Calculated properties

r²SCAN predicts that the (100) face of ThIrSi₃ (I4mm) has a specific surface energy of 1.38 J m⁻².